Relaxed structures from a DFT study of interstitial Ta at the Frank partial of vacancy type in Si (Fd-3m)

They can include metastable forms and reference structures, such as a clean host or a free molecule. Learned potentials proposed many of the starting structures, and made any amorphous part.

The defect in the dipole's cell (Si616Ta, charge -1), relaxed in r2SCAN:
617
Lattice="21.269 -20.057 -2.2998 19.0102 20.057 1.6686 0 0 15.3992" pbc="T T T"
Si 34.034 -6.129 -0.558
Si 34.053 -3.752 -0.558
Si 36.254 -2.809 -0.589
Si 30.064 -1.152 -0.581
Si 36.225 -0.407 -0.594
Si 31.853 -7.121 -0.542
Si 29.559 -3.457 -0.527
Si 22.964 -13.404 -0.351
Si 23.001 -11.055 -0.359
Si 29.7 -10.638 -0.442
Si 25.228 -10.203 -0.391
Si 25.261 -7.854 -0.395
Si 20.751 -7.282 -0.359
Si 27.444 -6.899 -0.436
Si 20.759 -4.972 -0.362
Si 27.459 -4.553 -0.421
Si 22.964 -4.193 -0.376
Si 18.632 -1.136 -0.385
Si 18.393 -17.291 -0.316
Si 20.669 -16.536 -0.329
Si 20.708 -14.186 -0.326
Si 16.174 -13.286 -0.282
Si 16.2 -10.927 -0.281
Si 18.481 -10.321 -0.32
Si 18.51 -8.003 -0.334
Si 14.022 -6.857 -0.284
Si 14.044 -4.528 -0.326
Si 16.354 -4.161 -0.347
Si 22.888 -1.903 -0.341
Si 25.023 -1.076 -0.297
Si 11.749 -9.668 -0.171
Si 24.801 1.187 -0.201
Si 11.729 -7.289 -0.148
Si 7.34 -6.024 -0.067
Si 27.041 1.543 -0.116
Si 7.377 -3.616 -0.03
Si 9.652 -2.876 -0.038
Si 0.539 0.385 0.039
Si 2.791 -0.381 0.056
Si 7.299 0.436 0.141
Si 9.537 -0.351 0.25
Ta 30.446 0.589 1.142
Si 13.197 -1.366 1.268
Si 32.758 -0.56 1.3
Si 39.671 -0.386 1.325
Si 37.42 0.378 1.311
Si 30.732 -6.448 1.419
Si 30.747 -4.065 1.396
Si 32.896 -2.968 1.35
Si 15.477 -1.141 1.42
Si 30.501 3.222 1.4
Si 32.843 3.721 1.398
Si 32.913 6.132 1.432
Si 26.346 -13.281 1.545
Si 26.376 -10.91 1.531
Si 28.564 -9.931 1.493
Si 28.598 -7.554 1.487
Si 24.124 -7.146 1.537
Si 24.14 -4.812 1.545
Si 26.333 -3.867 1.516
Si 19.675 -1.914 1.535
Si 15.444 1.122 1.519
Si 21.825 -17.294 1.593
Si 24.088 -16.5 1.582
Si 17.288 -14.128 1.632
Si 24.113 -14.14 1.571
Si 19.567 -13.428 1.604
Si 19.608 -11.086 1.601
Si 21.863 -10.322 1.571
Si 21.897 -7.986 1.564
Si 15.113 -7.728 1.634
Si 17.405 -7.228 1.594
Si 17.435 -4.932 1.577
Si 19.658 -4.219 1.564
Si 12.967 -3.646 1.598
Si 26.263 -1.544 1.623
Si 21.829 -1.142 1.574
Si 17.552 1.941 1.588
Si 23.935 4.208 1.646
Si 26.224 4.633 1.65
Si 26.234 6.966 1.628
Si 28.498 7.517 1.582
Si 28.487 9.863 1.574
Si 24.06 11.005 1.627
Si 24.076 13.363 1.637
Si 12.831 -10.607 1.732
Si 15.107 -10.069 1.653
Si 27.932 0.201 1.688
Si 21.718 1.158 1.652
Si 23.857 1.931 1.734
Si 17.357 4.217 1.671
Si 12.767 4.395 1.737
Si 19.553 5.004 1.658
Si 19.537 7.31 1.673
Si 14.982 7.78 1.713
Si 21.77 8.049 1.653
Si 15.014 10.137 1.722
Si 21.783 10.367 1.655
Si 17.236 11.03 1.691
Si 17.263 13.382 1.695
Si 19.516 14.185 1.673
Si 19.542 16.535 1.685
Si 21.814 17.294 1.673
Si 10.649 -6.343 1.803
Si 10.66 -3.93 1.845
Si 12.793 6.768 1.755
Si 10.557 10.542 1.775
Si 8.394 -6.942 1.854
Si 3.956 -3.54 1.923
Si 6.228 -2.79 1.911
Si 10.683 3.126 1.936
Si 6.207 3.646 1.943
Si 6.219 6.035 1.916
Si 8.403 7.021 1.882
Si 6.174 -0.383 2.04
Si 3.932 0.404 1.993
Si 3.967 2.794 1.956
Si 10.562 0.666 2.231
Si 30.014 -0.974 3.001
Si 12.612 -0.127 3.135
Si 36.291 -0.407 3.227
Si 34.049 0.359 3.15
Si 31.874 -7.143 3.334
Si 34.036 -6.103 3.29
Si 34.045 -3.71 3.271
Si 29.567 -3.318 3.313
Si 36.264 -2.806 3.253
Si 33.977 2.796 3.287
Si 36.249 3.557 3.282
Si 29.702 -10.64 3.414
Si 27.457 -6.86 3.421
Si 27.467 -4.497 3.437
Si 16.488 -1.899 3.36
Si 18.638 -1.141 3.449
Si 14.228 1.571 3.436
Si 29.601 4.133 3.411
Si 31.856 7.066 3.379
Si 18.396 -17.286 3.534
Si 20.673 -16.533 3.522
Si 20.711 -14.183 3.525
Si 22.968 -13.399 3.5
Si 23.005 -11.049 3.492
Si 18.469 -10.337 3.53
Si 25.234 -10.189 3.461
Si 18.498 -8.017 3.516
Si 25.268 -7.835 3.458
Si 20.739 -7.294 3.492
Si 20.744 -4.985 3.488
Si 14.042 -4.535 3.523
Si 16.351 -4.165 3.501
Si 22.947 -4.21 3.473
Si 22.849 -1.921 3.498
Si 24.979 -1.113 3.52
Si 18.562 1.157 3.513
Si 27.324 3.685 3.541
Si 29.593 6.518 3.457
Si 25.15 10.154 3.547
Si 27.414 10.746 3.509
Si 16.163 -13.317 3.568
Si 16.186 -10.952 3.57
Si 14.018 -6.867 3.564
Si 24.958 1.154 3.619
Si 20.701 1.934 3.566
Si 13.97 3.85 3.636
Si 20.648 4.241 3.576
Si 16.158 4.803 3.606
Si 22.858 4.972 3.571
Si 16.15 7.128 3.629
Si 22.869 7.273 3.575
Si 25.149 7.812 3.553
Si 18.371 7.989 3.602
Si 18.388 10.321 3.61
Si 20.637 11.104 3.584
Si 20.663 13.442 3.593
Si 16.119 14.118 3.626
Si 22.937 14.157 3.569
Si 16.139 16.484 3.627
Si 18.392 17.293 3.615
Si 11.748 -9.688 3.676
Si 11.725 -7.302 3.7
Si 27.269 1.345 3.67
Si 11.657 7.454 3.695
Si 11.696 9.837 3.696
Si 13.876 10.84 3.66
Si 13.906 13.209 3.661
Si 7.336 -6.013 3.787
Si 7.375 -3.608 3.822
Si 9.652 -2.874 3.811
Si 9.546 6.294 3.807
Si 2.792 -0.379 3.909
Si 0.541 0.386 3.89
Si 7.347 2.867 3.872
Si 9.535 3.87 3.855
Si 7.297 0.437 3.991
Si 9.535 -0.35 4.099
Si 30.807 0.342 4.953
Si 13.206 -1.37 5.116
Si 33.019 -0.45 5.099
Si 30.753 -3.978 5.222
Si 32.913 -2.902 5.185
Si 39.676 -0.383 5.18
Si 37.428 0.385 5.163
Si 30.602 2.936 5.24
Si 32.871 3.655 5.242
Si 28.565 -9.917 5.343
Si 28.606 -7.532 5.336
Si 30.73 -6.397 5.25
Si 15.489 -1.143 5.268
Si 32.899 6.085 5.282
Si 21.823 -17.292 5.448
Si 24.086 -16.497 5.434
Si 24.114 -14.137 5.423
Si 26.347 -13.276 5.396
Si 26.379 -10.902 5.381
Si 21.86 -10.324 5.421
Si 21.889 -7.99 5.414
Si 17.395 -7.238 5.443
Si 24.116 -7.149 5.388
Si 17.426 -4.94 5.426
Si 24.12 -4.819 5.397
Si 19.648 -4.226 5.414
Si 26.307 -3.875 5.38
Si 12.967 -3.649 5.446
Si 19.656 -1.92 5.381
Si 21.806 -1.152 5.418
Si 15.436 1.12 5.364
Si 17.542 1.938 5.427
Si 28.528 7.423 5.393
Si 28.5 9.8 5.405
Si 17.289 -14.129 5.487
Si 19.568 -13.429 5.456
Si 19.604 -11.089 5.451
Si 15.096 -10.087 5.503
Si 15.103 -7.742 5.483
Si 26.109 -1.573 5.496
Si 21.759 1.149 5.473
Si 23.918 1.904 5.531
Si 17.355 4.214 5.517
Si 23.947 4.184 5.482
Si 26.245 4.577 5.462
Si 19.549 5.003 5.502
Si 26.25 6.921 5.454
Si 19.533 7.31 5.52
Si 21.765 8.05 5.498
Si 21.78 10.369 5.503
Si 17.236 11.03 5.542
Si 24.055 11.011 5.472
Si 17.266 13.383 5.546
Si 24.074 13.368 5.485
Si 19.517 14.186 5.524
Si 19.544 16.536 5.535
Si 21.815 17.297 5.525
Si 12.821 -10.632 5.581
Si 10.649 -6.347 5.649
Si 12.767 4.392 5.587
Si 12.794 6.764 5.604
Si 14.983 7.776 5.566
Si 15.017 10.132 5.576
Si 10.566 10.526 5.641
Si 8.397 -6.955 5.69
Si 10.659 -3.933 5.693
Si 27.739 0.129 5.743
Si 8.403 7.02 5.736
Si 3.957 -3.539 5.773
Si 6.227 -2.785 5.762
Si 3.933 0.407 5.846
Si 3.965 2.796 5.808
Si 10.683 3.124 5.785
Si 6.207 3.646 5.795
Si 6.218 6.035 5.769
Si 6.174 -0.38 5.892
Si 10.563 0.664 6.08
Si 29.716 -0.698 6.786
Si 12.614 -0.129 6.983
Si 34.034 -6.088 7.128
Si 34.04 -3.686 7.114
Si 29.594 -3.184 7.105
Si 36.268 -2.805 7.104
Si 36.308 -0.407 7.089
Si 34.075 0.387 7.062
Si 36.264 3.56 7.142
Si 31.872 -7.131 7.158
Si 16.496 -1.899 7.213
Si 33.994 2.809 7.163
Si 29.605 3.984 7.229
Si 31.848 7.032 7.226
Si 23.008 -11.042 7.341
Si 29.704 -10.636 7.258
Si 25.239 -10.176 7.31
Si 25.279 -7.817 7.305
Si 20.729 -7.303 7.342
Si 27.472 -6.822 7.267
Si 20.73 -4.996 7.34
Si 27.506 -4.443 7.277
Si 22.928 -4.222 7.329
Si 18.647 -1.143 7.308
Si 18.563 1.156 7.342
Si 14.23 1.569 7.286
Si 29.602 6.42 7.273
Si 27.421 10.724 7.332
Si 18.39 -17.284 7.401
Si 20.669 -16.532 7.38
Si 20.71 -14.181 7.378
Si 22.969 -13.394 7.351
Si 16.154 -13.325 7.422
Si 16.179 -10.959 7.421
Si 18.463 -10.344 7.381
Si 18.489 -8.025 7.367
Si 14.017 -6.868 7.412
Si 14.041 -4.536 7.372
Si 16.35 -4.165 7.351
Si 22.773 -1.939 7.366
Si 24.881 -1.124 7.413
Si 20.702 1.932 7.377
Si 27.299 3.688 7.394
Si 20.647 4.239 7.416
Si 22.858 4.966 7.402
Si 22.872 7.268 7.41
Si 25.152 7.808 7.37
Si 25.151 10.15 7.379
Si 20.637 11.104 7.433
Si 20.664 13.443 7.442
Si 22.937 14.158 7.418
Si 11.746 -9.689 7.52
Si 11.724 -7.303 7.547
Si 24.857 1.145 7.504
Si 13.97 3.848 7.485
Si 16.159 4.798 7.455
Si 16.153 7.121 7.479
Si 11.663 7.442 7.548
Si 18.371 7.987 7.45
Si 18.389 10.32 7.459
Si 13.877 10.845 7.508
Si 13.908 13.221 7.506
Si 16.124 14.121 7.477
Si 16.14 16.487 7.475
Si 18.393 17.296 7.465
Si 7.338 -6.018 7.626
Si 27.138 1.379 7.625
Si 11.707 9.82 7.551
Si 7.376 -3.611 7.667
Si 9.652 -2.876 7.66
Si 0.545 0.388 7.744
Si 7.348 2.865 7.722
Si 9.537 3.867 7.706
Si 9.548 6.29 7.657
Si 2.794 -0.379 7.761
Si 7.298 0.436 7.843
Si 9.537 -0.351 7.949
Si 30.684 0.301 8.821
Si 32.933 -0.464 8.944
Si 30.743 -3.978 9.018
Si 32.902 -2.915 9.041
Si 13.205 -1.369 8.965
Si 39.678 -0.384 9.034
Si 37.43 0.386 9.026
Si 30.73 -6.395 9.068
Si 15.487 -1.142 9.116
Si 30.571 2.904 9.14
Si 32.844 3.642 9.11
Si 32.888 6.074 9.14
Si 26.347 -13.275 9.244
Si 26.379 -10.901 9.229
Si 28.565 -9.916 9.186
Si 28.607 -7.53 9.176
Si 24.117 -7.145 9.235
Si 24.126 -4.814 9.242
Si 26.315 -3.865 9.22
Si 15.448 1.121 9.209
Si 28.524 7.415 9.199
Si 28.5 9.795 9.23
Si 21.825 -17.294 9.299
Si 24.088 -16.498 9.283
Si 17.278 -14.132 9.343
Si 24.115 -14.137 9.272
Si 19.56 -13.432 9.307
Si 19.603 -11.09 9.301
Si 21.859 -10.324 9.27
Si 21.89 -7.989 9.262
Si 15.105 -7.735 9.333
Si 17.397 -7.234 9.295
Si 17.426 -4.937 9.278
Si 19.647 -4.225 9.27
Si 12.968 -3.647 9.295
Si 19.656 -1.92 9.254
Si 21.805 -1.149 9.309
Si 21.678 1.151 9.319
Si 17.558 1.937 9.27
Si 23.926 4.201 9.328
Si 26.215 4.636 9.285
Si 19.552 5.001 9.348
Si 26.235 6.961 9.286
Si 21.769 8.047 9.34
Si 21.782 10.366 9.348
Si 24.058 11.005 9.313
Si 24.076 13.363 9.331
Si 12.822 -10.616 9.43
Si 15.098 -10.078 9.352
Si 26.074 -1.566 9.353
Si 23.806 1.926 9.379
Si 17.358 4.212 9.366
Si 12.77 4.386 9.439
Si 19.536 7.308 9.366
Si 14.986 7.772 9.413
Si 15.022 10.127 9.42
Si 17.24 11.028 9.391
Si 17.269 13.382 9.395
Si 19.519 14.186 9.374
Si 19.545 16.536 9.385
Si 21.816 17.296 9.375
Si 8.396 -6.95 9.53
Si 10.65 -6.344 9.496
Si 10.66 -3.931 9.542
Si 12.799 6.757 9.457
Si 10.566 10.534 9.475
Si 3.957 -3.543 9.623
Si 6.229 -2.791 9.611
Si 27.673 0.152 9.646
Si 10.685 3.121 9.636
Si 6.207 3.646 9.644
Si 6.22 6.036 9.617
Si 8.404 7.022 9.583
Si 6.174 -0.384 9.743
Si 3.932 0.405 9.699
Si 3.967 2.795 9.658
Si 10.567 0.663 9.931
Si 29.613 -0.881 10.594
Si 12.62 -0.126 10.832
Si 34.055 -3.739 10.944
Si 29.565 -3.295 10.919
Si 36.263 -2.812 10.948
Si 36.27 -0.41 10.929
Si 34.017 0.362 10.916
Si 31.86 -7.124 10.997
Si 34.036 -6.121 10.961
Si 33.943 2.798 11.044
Si 36.23 3.553 11.006
Si 29.703 -10.638 11.103
Si 27.46 -6.855 11.113
Si 27.488 -4.491 11.116
Si 16.485 -1.896 11.067
Si 14.242 1.569 11.135
Si 29.557 4.092 11.067
Si 29.584 6.489 11.104
Si 31.844 7.053 11.075
Si 18.386 -17.292 11.246
Si 20.666 -16.536 11.225
Si 20.707 -14.185 11.226
Si 22.966 -13.399 11.2
Si 23.005 -11.048 11.19
Si 18.474 -10.329 11.23
Si 25.234 -10.186 11.159
Si 18.501 -8.011 11.217
Si 25.272 -7.83 11.152
Si 20.741 -7.291 11.193
Si 20.745 -4.984 11.191
Si 14.043 -4.531 11.222
Si 16.351 -4.162 11.203
Si 22.947 -4.209 11.182
Si 22.83 -1.925 11.247
Si 18.633 -1.138 11.167
Si 18.549 1.16 11.206
Si 20.685 1.939 11.249
Si 27.254 3.812 11.219
Si 25.149 7.818 11.224
Si 25.15 10.157 11.229
Si 27.418 10.733 11.163
Si 16.162 -13.294 11.274
Si 16.192 -10.934 11.272
Si 14.02 -6.86 11.262
Si 24.953 -1.103 11.324
Si 24.756 1.162 11.324
Si 13.975 3.846 11.337
Si 20.643 4.245 11.269
Si 16.163 4.799 11.305
Si 22.852 4.979 11.256
Si 16.156 7.123 11.329
Si 22.869 7.278 11.261
Si 18.376 7.986 11.3
Si 18.392 10.318 11.31
Si 13.879 10.84 11.346
Si 20.641 11.101 11.282
Si 13.91 13.211 11.339
Si 20.665 13.44 11.292
Si 16.124 14.118 11.324
Si 22.94 14.153 11.267
Si 16.143 16.484 11.325
Si 18.395 17.294 11.314
Si 11.747 -9.674 11.37
Si 11.726 -7.292 11.397
Si 26.988 1.542 11.383
Si 11.661 7.448 11.393
Si 11.703 9.828 11.392
Si 7.341 -6.025 11.477
Si 7.378 -3.616 11.517
Si 9.653 -2.877 11.51
Si 9.548 6.291 11.504
Si 2.789 -0.382 11.614
Si 0.536 0.386 11.601
Si 7.349 2.865 11.571
Si 9.537 3.867 11.554
Si 7.3 0.434 11.691
Si 9.539 -0.352 11.798
Si 30.705 -0.417 12.653
Si 13.2 -1.366 12.817
Si 33.014 -0.632 12.814
Si 30.722 -6.399 12.921
Si 30.734 -3.987 12.889
Si 32.963 -3.024 12.894
Si 39.648 -0.386 12.885
Si 37.385 0.376 12.883
Si 28.565 -9.926 13.034
Si 28.605 -7.547 13.025
Si 15.481 -1.142 12.971
Si 32.822 3.71 12.987
Si 32.896 6.125 12.996
Si 28.507 7.481 13.042
Si 21.825 -17.296 13.144
Si 24.088 -16.5 13.13
Si 24.114 -14.14 13.12
Si 26.346 -13.28 13.092
Si 19.609 -11.084 13.149
Si 26.378 -10.908 13.077
Si 21.865 -10.316 13.119
Si 21.904 -7.977 13.111
Si 17.409 -7.221 13.144
Si 24.135 -7.128 13.085
Si 17.436 -4.927 13.128
Si 24.161 -4.786 13.092
Si 19.657 -4.216 13.119
Si 26.365 -3.818 13.068
Si 12.967 -3.646 13.147
Si 19.658 -1.912 13.102
Si 15.446 1.121 13.069
Si 17.553 1.94 13.136
Si 30.46 3.396 13.129
Si 28.491 9.838 13.071
Si 17.281 -14.131 13.186
Si 19.563 -13.429 13.154
Si 15.114 -10.051 13.203
Si 15.117 -7.714 13.183
Si 26.315 -1.476 13.202
Si 21.805 -1.137 13.156
Si 21.688 1.163 13.186
Si 17.359 4.216 13.22
Si 23.923 4.217 13.184
Si 26.209 4.662 13.168
Si 19.554 5.003 13.204
Si 26.229 6.984 13.152
Si 19.538 7.309 13.22
Si 21.772 8.048 13.197
Si 21.784 10.366 13.201
Si 17.238 11.029 13.241
Si 24.061 11.003 13.169
Si 17.265 13.382 13.247
Si 24.077 13.361 13.183
Si 19.517 14.184 13.224
Si 19.542 16.535 13.237
Si 21.814 17.294 13.226
Si 12.841 -10.579 13.282
Si 10.65 -6.344 13.349
Si 27.739 0.526 13.333
Si 23.817 1.943 13.255
Si 12.77 4.391 13.287
Si 12.796 6.764 13.305
Si 14.985 7.777 13.262
Si 15.017 10.134 13.269
Si 10.56 10.54 13.318
Si 8.397 -6.953 13.389
Si 10.66 -3.931 13.394
Si 8.404 7.021 13.429
Si 3.958 -3.544 13.473
Si 6.23 -2.793 13.46
Si 3.937 0.404 13.545
Si 3.969 2.794 13.506
Si 10.684 3.124 13.485
Si 6.208 3.646 13.492
Si 6.22 6.035 13.465
Si 6.178 -0.385 13.59
Si 10.563 0.665 13.78
Si 29.917 1.248 13.967
Si 12.614 -0.125 14.685
Si 33.938 0.34 14.81
Si 36.23 3.549 14.841
Si 16.485 -1.895 14.918
Si 33.947 2.795 14.87
Si 31.85 7.105 14.934
Si 14.235 1.572 14.989
Si 29.526 4.42 15.022
Si 29.548 6.717 15.016
Si 27.42 10.73 15.032
Si 18.561 1.162 15.066
Si 20.699 1.94 15.119
Si 27.276 3.836 15.1
Si 20.647 4.246 15.126
Si 22.858 4.978 15.12
Si 22.871 7.277 15.121
Si 25.151 7.818 15.097
Si 25.151 10.157 15.092
Si 20.64 11.101 15.134
Si 20.665 13.439 15.143
Si 22.94 14.152 15.118
Si 13.972 3.85 15.187
Si 16.161 4.802 15.157
Si 16.153 7.127 15.179
Si 11.658 7.455 15.242
Si 18.375 7.987 15.152
Si 11.696 9.838 15.241
Si 18.39 10.319 15.16
Si 13.874 10.846 15.2
Si 13.899 13.218 15.197
Si 16.116 14.12 15.175
Si 16.131 16.487 15.179
Si 18.386 17.293 15.165
Si 7.348 2.866 15.42
Si 9.536 3.87 15.404
Si 9.547 6.294 15.354
